Computed values

Task: estimate the r2SCAN+rVV10 result for AlN, layered hexagonal, buckling suppressed by constraint, cation-site dopants Ca (12.5%) and Sn (12.5%) (fully relaxed Al36Ca6Sn6N48 supercell, one special quasi-random structure) (remark: not checked against measurements).
Answer: lattice constant a 3.418 Å and lattice constant c 4.369 Å

Q: What does DFT (r2SCAN) give for ZrO2 (polar orthorhombic, No. 29) doped with Ba and Mo on 3.12% and 3.12% of the cation sites respectively (fully relaxed Zr30BaMoO64 supercell, one special quasi-random structure) (remark: not checked against measurements)?
A: The lattice constant a is 5.346 Å, the lattice constant b is 5.099 Å and the lattice constant c is 5.132 Å.

Task: estimate the DFT-LDA result for perovskite SrZrO3 with 1 La for Sr and 1 Na for Sr in 8 formula units (lowest arrangement found, stress-free, space group Pm, pseudocubic axes a ≤ b ≤ c) (remark: not checked against measurements).
Answer: lattice constant a 4.044 Å, lattice constant b 4.045 Å, lattice constant c 4.052 Å, volume per formula unit 66.27 Å³, mean bond angle at the anions that join octahedra 153.1 degrees and largest deviation of a cell angle from 90° 0.7 degrees

Task: estimate the DFT-LDA result for rock salt AlN with As on 4.17% of the anion sites (Al48N46As2 cell at its equilibrium lattice parameters) (remark: not checked against measurements).
Answer: lattice constant a 4.076 Å

Task: estimate the r2SCAN+rVV10 result for zincblende ZnO with 8.33% of the anion sites occupied by S (Zn48O44S4 cell at its equilibrium lattice parameters) (remark: not checked against measurements).
Answer: lattice constant a 4.603 Å

Task: estimate the DFT-LDA result for zinc blende Al0.75Sc0.25N with As on 8.33% of the anion sites (stress-free, one quasi-random Al36Sc12N44As4 cell) (remark: not checked against measurements).
Answer: lattice constant a 4.543 Å

Q: What does DFT-LDA give for Mg-substituted ZnS in the zinc blende structure, with a Mg cation site fraction of 16.7% (fully relaxed Zn40Mg8S48 supercell, one special quasi-random structure) (remark: not checked against measurements)?
A: The lattice constant a is 5.346 Å.

Task: estimate the DFT (r2SCAN) result for GaN, layered hexagonal, buckling suppressed by constraint, cation-site dopants Mg (8.33%) and Hf (8.33%) (in-plane cell vectors of the wurtzite phase's (0001) plane scaled by -2% biaxial strain, one special quasi-random Ga40Mg4Hf4N48 cell) (remark: not checked against measurements).
Answer: lattice constant a 3.171 Å and lattice constant c 5.264 Å

Task: estimate the r2SCAN+rVV10 result for a perovskite cell of 8 BaTiO3 units with co-substitution of 1 Ti by Mg and 2 Ba by La (most favorable arrangement found, cell and ions relaxed, space group Cm (No. 8), referred to pseudo-cubic axes a ≤ b ≤ c) (remark: not checked against measurements).
Answer: lattice constant a 3.959 Å, lattice constant b 3.992 Å, lattice constant c 3.992 Å, volume per formula unit 63.10 Å³, mean bond angle at the anions that join octahedra 173.2 degrees and largest deviation of a cell angle from 90° 0.3 degrees

Task: estimate the r2SCAN+rVV10 result for GaN, layered hexagonal, buckling suppressed by constraint, cation-site dopants Be (4.17%) and Zr (4.17%) (fully relaxed Ga44Be2Zr2N48 supercell, one special quasi-random structure) (remark: not checked against measurements).
Answer: lattice constant a 3.299 Å and lattice constant c 4.732 Å

Task: estimate the r2SCAN+rVV10 result for yttrium-doped HfO2 in the polar Pca2_1 phase, Y on 12.5% of cation sites with compensating V_O on 3.12% of O sites ((001) film, +2% epitaxial strain, one Hf28Y4O62 SQS supercell) (remark: not checked against measurements).
Answer: lattice constant a 5.349 Å, lattice constant b 5.158 Å and lattice constant c 5.049 Å

Task: estimate the r2SCAN+rVV10 result for Fe-substituted AlN in the zinc blende structure, with a Fe cation site fraction of 8.33% (fully relaxed Al44Fe4N48 supercell, one special quasi-random structure) (remark: not checked against measurements).
Answer: lattice constant a 4.379 Å

Q: What does r2SCAN+rVV10 give for anatase-phase TiO2 in which 1 B and 1 Ta replace Ti atoms in a cell of 16 formula units (most favorable arrangement found, P1 symmetry, no external stress, a ≤ b in the ideal anatase frame) (remark: not checked against measurements)?
A: The lattice constant a is 3.786 Å, the lattice constant b is 3.787 Å, the lattice constant c is 9.491 Å, the volume per formula unit is 34.02 Å³ and the largest deviation of a cell angle from 90° is 0.8 degrees.

Q: What does DFT (PBEsol) give for strontium and germanium co-doped zinc blende GaN, 4.17 at.% Sr and 4.17 at.% Ge on the cation sublattice (fully relaxed Ga44Sr2Ge2N48 supercell, one special quasi-random structure) (remark: not checked against measurements)?
A: The lattice constant a is 4.537 Å.

Q: What does r2SCAN+rVV10 give for polar orthorhombic (Pca21) Hf0.5Zr0.5O2 with Y on 6.25% of the cation sites and P on 6.25% of the cation sites (stress-free, one quasi-random Hf14Zr14Y2P2O64 cell) (remark: not checked against measurements)?
A: The lattice constant a is 5.290 Å, the lattice constant b is 5.050 Å and the lattice constant c is 5.090 Å.

Task: estimate the DFT-LDA result for rock salt GaN with Fe on 8.33% of the cation sites (stress-free, one quasi-random Ga44Fe4N48 cell) (remark: not checked against measurements; an electronic state is unsure).
Answer: lattice constant a 4.170 Å

Q: What does DFT (PBEsol) give for HfO2 (polar orthorhombic, No. 29) doped with Ca and Mo on 3.12% and 3.12% of the cation sites respectively (fully relaxed Hf30CaMoO64 supercell, one special quasi-random structure) (remark: not checked against measurements)?
A: The lattice constant a is 5.234 Å, the lattice constant b is 5.022 Å and the lattice constant c is 5.050 Å.

Q: What does DFT (r2SCAN) give for zinc blende AlN with Be on 25% of the cation sites and Zr on 25% of the cation sites (stress-free, one quasi-random Al24Be12Zr12N48 cell) (remark: not checked against measurements)?
A: The lattice constant a is 4.449 Å.

Q: What does DFT-LDA give for Ti-doped polar orthorhombic Hf0.25Zr0.75O2 (Pca2₁) with Ti on 6.25% of cation sites (fully relaxed Zr23Hf7Ti2O64 supercell, one special quasi-random structure) (remark: not checked against measurements)?
A: The lattice constant a is 5.193 Å, the lattice constant b is 4.986 Å and the lattice constant c is 5.007 Å.

Task: estimate the DFT (PBEsol) result for rock salt ZnO with Y on 12.5% of the cation sites and compensating vacancies on 6.25% of the cation sites (stress-free, one quasi-random Zn39Y6O48 cell) (remark: not checked against measurements).
Answer: lattice constant a 4.347 Å

Task: estimate the DFT (PBEsol) result for GaN, layered hexagonal, buckling suppressed by constraint, cation-site dopants Ca (8.33%) and Nb (4.17%) (fully relaxed Ga42Ca4Nb2N48 supercell, one special quasi-random structure) (remark: not checked against measurements).
Answer: lattice constant a 3.380 Å and lattice constant c 4.683 Å

Q: What does DFT (PBEsol) give for layered hexagonal (held flat) AlN with Mg on 25% of the cation sites and Hf on 25% of the cation sites, with the dopants filling whole columns along c (Al24Mg12Hf12N48 cell at its equilibrium lattice parameters) (remark: not checked against measurements)?
A: The lattice constant a is 3.460 Å and the lattice constant c is 4.394 Å.

Task: estimate the r2SCAN+rVV10 result for a (110) superlattice of perovskite BaTiO3 and CaTiO3 (1 and 1 cation planes in turn, stress-free, space group Amm2, pseudocubic axes a ≤ b) (remark: not checked against measurements; functionals give different forms of the perovskite cell).
Answer: lattice constant a 3.832 Å, lattice constant b 4.230 Å, lattice constant c 3.842 Å, volume per formula unit 62.28 Å³ and mean bond angle at the anions that join octahedra 162.7 degrees

Q: What does r2SCAN+rVV10 give for layered hexagonal (held flat) GaN with Li on 8.33% of the cation sites and Ti on 16.7% of the cation sites (stress-free, one quasi-random Ga36Ti8Li4N48 cell) (remark: not checked against measurements)?
A: The lattice constant a is 3.349 Å and the lattice constant c is 4.528 Å.